When the etch step (*Si)GeF3 + HF(g) → *SiH + GeF4(g) (HF breaking the last Ge-Si back bond; once the site has reacted with 2 F2) on (2×1)-reconstructed Si0.5Ge0.5(100) surface with each dimer atom terminated by one fluorine atom (at the Ge that starts bonded to F at 1.70, F at 1.76, F at 1.76, F at 2.27 and Si at 2.37 Å, whose 2.37 Å bond breaks, 1.22 nm² cell) is calculated with HSE06-D3(BJ)//r²SCAN+rVV10 with a ωB97M-V cluster correction (remark: not checked against measurements; may include the relief of strain in an etched pit; one random arrangement of the alloy; other bonds change too), the energy of the separated products relative to the separated reactants is 0.16 eV, the adsorbed product complex energy with respect to the isolated reactants is -0.31 eV and the desorption energy E_des of the volatile product is 0.48 eV. We ran RPBE//rev-vdW-DF2 on the decomposition of chemisorbed or physisorbed CH2NC(CH3)NCH to surface-bound CHNC(CH3)NCH and H on Al/Ru-terminated RuAl(110) (remark: not checked against measurements) and found that its reaction energy relative to isolated adsorbed species, without coadsorbate interactions is -0.29 eV.